rhombohedral Cu1 F1 O2 Sr2 (space group R-3m) / r²SCAN / electron DOS effective mass: 0.89 m₀ / effective density of states in the conduction band at 300 K: 2.1e+19 cm⁻³ / E_CB2 − E_CB1: 2.34 eV / hole effective mass: 20 m₀ / valence band DOS mass: 29 m₀ / effective valence band density of states (300 K): 3.9e+21 cm⁻³